{"formula": "AlIn8(100) surface", "sg": "I4/mmm", "case": "slab thickness = 10.1 Å", "xc": "HSE", "remark": "doubtful", "electronic density of states near the Fermi level (within about 0.2 eV) [states/eV per atom]": 0.404}
{"formula": "ZrAuGa", "case": "(110) film, about 13 Å thick, with Al for the outermost Ga", "xc": "r²SCAN", "electronic density of states near the Fermi level (within about 0.2 eV) [states/eV per atom]": 0.305}
{"formula": "ScGa", "sg": "Cmcm", "xc": "WC", "electronic density of states near the Fermi level (within about 0.2 eV) [states/eV per atom]": 0.865, "average vF [10⁵ m/s]": 3.042}
{"formula": "AlNb5W4", "sg": "P4/mmm", "xc": "r2SCAN+SOC", "electronic density of states near the Fermi level (within about 0.2 eV) [states/eV per atom]": 0.468}
{"formula": "Co2NiPt6(010) surface", "sg": "Fmmm", "case": "slab thickness = 16.8 Å", "xc": "r2SCAN+rVV10", "electronic density of states near the Fermi level (within about 0.2 eV) [states/eV per atom]": 0.785, "spin polarization near EF [%]": -54.18, "highest spin magnetic moment among all atomic sites [μB]": 2.276}
{"formula": "AgCu6(100) surface", "sg": "Immm", "case": "slab thickness = 3.9 Å", "xc": "DFT-LDA", "electronic density of states near the Fermi level (within about 0.2 eV) [states/eV per atom]": 0.319}
{"formula": "CrRu3(100) surface", "sg": "Imm2", "case": "slab thickness = 8.0 Å", "xc": "GGA-PBEsol", "electronic density of states near the Fermi level (within about 0.2 eV) [states/eV per atom]": 1.222}
{"formula": "Al7Ti3(110) surface", "sg": "C2/m", "case": "slab thickness = 3.7 Å", "xc": "r²SCAN", "electronic density of states near the Fermi level (within about 0.2 eV) [states/eV per atom]": 0.659}
{"formula": "Pd6Sb3Y2(10-10) surface", "sg": "P-62m", "case": "slab thickness = 6.6 Å", "xc": "GGA-PBEsol", "electronic density of states near the Fermi level (within about 0.2 eV) [states/eV per atom]": 0.795}
{"formula": "Ti2RhSi2", "sg": "P4/mbm", "case": "(100) surface, 6.1 Å film", "xc": "optB86b-vdW", "electronic density of states near the Fermi level (within about 0.2 eV) [states/eV per atom]": 0.839}
{"formula": "Se(010) surface", "sg": "Cmcm", "case": "slab thickness = 7.8 Å", "xc": "HSE", "remark": "doubtful", "electronic density of states near the Fermi level (within about 0.2 eV) [states/eV per atom]": 0.374}
{"formula": "InLaRu(10-10) surface", "sg": "P-62m", "case": "slab thickness = 12.9 Å", "xc": "r²SCAN", "electronic density of states near the Fermi level (within about 0.2 eV) [states/eV per atom]": 0.539}
{"formula": "ClOPu", "sg": "P4/nmm", "xc": "GGA-PBEsol", "remark": "doubtful", "electronic density of states near the Fermi level (within about 0.2 eV) [states/eV per atom]": 2.075, "spin polarization near EF [%]": 100}
{"formula": "PtRh3(0001) surface", "sg": "P63/mmc", "case": "slab thickness = 8.8 Å", "xc": "DFT-LDA", "electronic density of states near the Fermi level (within about 0.2 eV) [states/eV per atom]": 2.105}
{"formula": "InScSr", "case": "film, in (100) orientation,, thickness: approx. 7 Å, indexing: ordered cell, substitution: Al for outermost In", "xc": "DFT-LDA", "electronic density of states near the Fermi level (within about 0.2 eV) [states/eV per atom]": 1.137}
{"formula": "Nb6PdV(100) surface", "sg": "I4/mmm", "case": "slab thickness = 6.9 Å", "xc": "optB88-vdW", "electronic density of states near the Fermi level (within about 0.2 eV) [states/eV per atom]": 1.281}
{"formula": "alpha-O4Sr2V(100) surface", "case": "slab thickness = 9.4 Å", "xc": "HSE12s", "electronic density of states near the Fermi level (within about 0.2 eV) [states/eV per atom]": 0.055, "spin polarization near EF [%]": 100, "highest spin magnetic moment among all atomic sites [μB]": 0.978}
{"formula": "Mo2NbS10Ti2", "sg": "Cm", "case": "two-dimensional crystal, 2-layer", "xc": "r2SCAN+D3(BJ)-ATM", "electronic density of states near the Fermi level (within about 0.2 eV) [states/eV per atom]": 0.493}
{"formula": "AlCu2(001) surface", "sg": "Cmcm", "case": "slab thickness = 6.4 Å", "xc": "mBEEF", "electronic density of states near the Fermi level (within about 0.2 eV) [states/eV per atom]": 0.380}
{"formula": "Cu3Pt2(001) surface", "sg": "P42/m", "case": "slab thickness = 7.6 Å", "xc": "vdW-DF-C09", "electronic density of states near the Fermi level (within about 0.2 eV) [states/eV per atom]": 0.754}
{"formula": "Pt2Ni", "sg": "I4/mmm", "case": "(100) surface, 8.1 Å film", "xc": "HSE", "electronic density of states near the Fermi level (within about 0.2 eV) [states/eV per atom]": 0.442, "spin polarization near EF [%]": -46.73, "highest spin magnetic moment among all atomic sites [μB]": 1.414}
{"formula": "AgLa2Sn2(100) surface", "sg": "P4/mbm", "case": "slab thickness = 15.2 Å", "xc": "GGA-PBEsol", "electronic density of states near the Fermi level (within about 0.2 eV) [states/eV per atom]": 0.683}
{"formula": "Ti2Nb3N5", "sg": "C2/m", "case": "(010) surface, 6.5 Å film", "xc": "r²SCAN", "electronic density of states near the Fermi level (within about 0.2 eV) [states/eV per atom]": 0.543}
{"formula": "MoTa2W(110) surface", "sg": "P4/mmm", "case": "slab thickness = 4.5 Å", "xc": "r²SCAN", "electronic density of states near the Fermi level (within about 0.2 eV) [states/eV per atom]": 1.186}
{"formula": "PtAg", "sg": "P4/nmm", "case": "(110) surface, 7.9 Å film", "xc": "GGA-PBEsol", "remark": "doubtful", "electronic density of states near the Fermi level (within about 0.2 eV) [states/eV per atom]": 0.746}
{"formula": "Co3VZr2(10-10) surface", "sg": "P63/mmc", "case": "slab thickness = 13.0 Å", "xc": "AM05", "electronic density of states near the Fermi level (within about 0.2 eV) [states/eV per atom]": 1.248}
{"formula": "CoCuGe2Hf2(11-20) surface", "sg": "P3m1", "case": "slab thickness = 4.1 Å", "xc": "GGA-PBEsol", "electronic density of states near the Fermi level (within about 0.2 eV) [states/eV per atom]": 0.554}
{"formula": "GeTi2(10-10) surface", "sg": "P-62m", "case": "slab thickness = 6.0 Å", "xc": "GGA-PBEsol", "electronic density of states near the Fermi level (within about 0.2 eV) [states/eV per atom]": 1.690}
{"formula": "Rh3BSn", "sg": "P4/mbm", "case": "(101) surface, 10.2 Å film", "xc": "r2SCAN+SOC", "electronic density of states near the Fermi level (within about 0.2 eV) [states/eV per atom]": 0.470}
{"formula": "AlAu2Pd2(101) surface", "sg": "I4/mmm", "case": "slab thickness = 8.6 Å", "xc": "mBEEF", "electronic density of states near the Fermi level (within about 0.2 eV) [states/eV per atom]": 0.333}
{"formula": "Ti2BN", "sg": "Cmcm", "case": "(001) surface, 7.5 Å film", "xc": "HISS", "electronic density of states near the Fermi level (within about 0.2 eV) [states/eV per atom]": 0.426}
{"formula": "CaN6Zr5", "case": "film, in (010) orientation,, ~15 Å thick ({110} of the parent cubic lattice), outermost N replaced by As", "xc": "GGA-PBEsol", "electronic density of states near the Fermi level (within about 0.2 eV) [states/eV per atom]": 0.380}